{"compound": "ε-Ag3Sn", "space_group": "Pmmn", "system": "(100) surface, 7.2 Å film", "method": "GGA-PBEsol", "WF [eV]": 4.49}
{"compound": "ordered Zr0.5Ti0.5SnSe4", "space_group": "P2/m", "method": "PBE+D3(BJ)", "volume per atom [Å^3/atom]": 24.3}
{"compound": "TaSnTe4", "space_group": "P2/m", "method": "PET-OMAD-S (machine-learned potential)", "remark": "doubtful: it includes the strain energy of another functional's geometry", "ΔE_f [eV atom⁻¹]": -0.21}
{"compound": "YScN2", "space_group": "P4/mmm", "system": "(110) surface, 9.5 Å film", "method": "r2SCAN+rVV10", "VBM depth below vacuum [eV]": 3.36}
{"compound": "Mg2CeLa", "space_group": "Fm-3m", "method": "MACE-MPA-0 (machine-learned potential)", "volume per atom [Å^3/atom]": 29.8}
{"compound": "CdI2-type ferrous bromide", "space_group": "P-3m1", "system": "nanosheet, 4 layers", "method": "rev-vdW-DF2", "electronic density of states near the Fermi level (within about 0.2 eV) [states/eV per atom]": 0.940, "spin polarization around the Fermi energy [%]": -100, "largest atomic spin magnetic moment [μ_B]": 3.452}
{"compound": "ordered TiSnS3.5Te0.5", "space_group": "Pm", "system": "neutral missing S atom (VS) (site 7 of 7), 24-atom cell, from the pure elements", "method": "PBE+D3(BJ)", "ΔE_f [eV]": 1.79}
{"compound": "SnPbGeSi3N8", "space_group": "Pm", "method": "GGA-PBE", "electron effective mass [m_0]": 0.35}
{"compound": "ordered Hf0.5Zr0.5O2", "space_group": "Pmmn", "system": "(100) slab, 7.1 Å film", "method": "GGA-PBE", "VBM depth below vacuum [eV]": 5.78}
{"compound": "InGa2As3", "space_group": "Imm2", "system": "(100) slab, 6.1 Å film", "method": "PBE+D3(BJ)", "remark": "doubtful: it includes the strain energy of another functional's geometry", "surface formation energy [J/m2]": 0.76}
{"compound": "wurtzite gallium(III) arsenide", "space_group": "P6_3mc", "system": "(11-20) slab, 12.0 Å film", "method": "r²SCAN", "VBM depth below vacuum [eV]": 5.26, "experiment": "GaAs (F-43m): ionisation energy = 5.4 eV"}
{"compound": "magnesium carbonate", "space_group": "Pnma", "method": "HSE", "calculated E_g (direct) [eV]": 6.643}
{"compound": "zinc telluride", "system": "(110) slab, 17.3 Å film", "method": "PBE0@PBE", "calculated energy gap [eV]": 3.20, "experiment": "bulk ZnTe (F-43m): band gap = 2.3 eV (bulk)"}
{"compound": "In2AlSb3", "space_group": "I-4m2", "system": "Ge substituting for In, 10% Ge", "method": "r²SCAN", "calculated largest energy gap near the Fermi level [eV]": 0.322, "calculated highest occupied to lowest unoccupied eigenvalue gap [eV]": 0.000}
{"compound": "W2MoN3", "space_group": "P-62m", "system": "(10-10) slab, 12.9 Å film", "method": "GGA-PBE", "mean nearest-neighbour distance [Å]": 2.149, "extent of the slab's atomic coordinates along the surface normal [Å]": 11.39, "shortest interatomic distance d_min [Å]": 2.074}
{"compound": "LaPtGe", "space_group": "I41md", "system": "(110) surface, 4.6 Å film", "method": "GGA-PBE", "WF [eV]": 3.06}
{"compound": "alpha-beryllium bromide", "system": "B-for-Be substitution (BBe), 10% B", "method": "RPBE+D3", "net spin magnetic moment per cell [μ_B]": 1, "largest atomic spin magnetic moment [μ_B]": 0.139}
{"compound": "Cu2ZnO4", "space_group": "Fddd", "method": "GGA-PBE", "calculated largest energy gap near the Fermi level [eV]": 0.485, "calculated highest occupied to lowest unoccupied eigenvalue gap [eV]": 0.485}
{"compound": "Ruddlesden-Popper rubidium tetrachlorocadmate", "method": "GGA-PBE", "calculated energy gap [eV]": 3.12}
{"compound": "tantalum(V) oxide", "space_group": "Pmmn", "system": "(010) slab, 19.5 Å film", "method": "SevenNet-l3i5 (machine-learned potential)", "surface formation energy [J/m2]": 0.66}
{"compound": "NbWAl6", "space_group": "Cmmm", "system": "Sn-for-Al substitution (SnAl) (site 1 of 3), 1 in 24", "method": "r²SCAN", "remark": "doubtful", "electronic density of states near the Fermi level (within about 0.4 eV) [states/eV per atom]": 0.353}
{"compound": "BiSbSeTe2", "system": "Sn-for-Sb substitution (SnSb) in a sheet, 1 in 4", "method": "LAK", "remark": "doubtful: it includes the strain energy of another functional's geometry", "ΔE_sub [eV]": 0.05}
{"compound": "BiSc3SeTe5", "space_group": "Cm", "system": "nanosheet, 1 layer", "method": "PBE+D3(BJ)", "remark": "doubtful", "VBM depth below vacuum [eV]": 4.87}
{"compound": "Li2CdSnGe2", "space_group": "R3m", "system": "(11-20) slab, 8.9 Å film", "method": "GGA-PBEsol", "mean nearest-neighbour distance [Å]": 2.679, "extent of the slab's atomic coordinates along the surface normal [Å]": 7.418, "shortest interatomic distance d_min [Å]": 2.638}
{"compound": "ordered Na2Zn0.5Cd0.5S2", "space_group": "I222", "system": "(001) slab, 21.8 Å film", "method": "r²SCAN", "CBM depth below vacuum [eV]": 2.33}
{"compound": "MoSi2-type Au2Al", "system": "(001) slab, 8.7 Å film", "method": "PET-OMAD-S (machine-learned potential)", "surface formation energy [J/m2]": 1.41}
{"compound": "Ag3TaSe4", "space_group": "P-43m", "method": "PET-OMat-S (machine-learned potential)", "ΔE_f [eV atom⁻¹]": -0.45}
{"compound": "ordered Cs0.5Rb0.5CdF3", "space_group": "Fm-3m", "method": "PET-MAD-S 1.6 (machine-learned potential)", "volume per atom [Å^3/atom]": 17.5}
{"compound": "HgZn2SeTe2", "space_group": "P3m1", "method": "GGA-PBEsol", "volume per atom [Å^3/atom]": 28.1}
{"compound": "1T-platinum diselenide", "system": "nanosheet, 3 layers", "method": "DFT-LDA", "WF [eV]": 4.96}
{"compound": "ordered Cd0.5Zn0.5Se", "space_group": "P3m1", "system": "(11-20) slab, 6.2 Å film", "method": "DFT-LDA", "CBM depth below vacuum [eV]": 3.98}
{"compound": "Cs2GaBSe6", "space_group": "P2_1", "method": "AM05", "ΔE_f [eV atom⁻¹]": -0.68}